First-principles data

Within evGW0@r²SCAN, In₃Ga₄P₆As (R3m, No. 160) is found to have a calculated E_gap of 1.67 eV.